Calculations on a S–Cl defect pair (S$_{Si}$–Cl$_{i}$) in silicon (charge 0, spin 1/2, about Cs symmetry, nucleus: S with 2 Si at 2.18 Å, part of the defect, 3.28 Å from the atom with the most spin) with DD-PBE0 on HSE06 geometries (remark: the sign means little, as η is near 1) yield an e²Qq/h of ³³S of -20.5 MHz.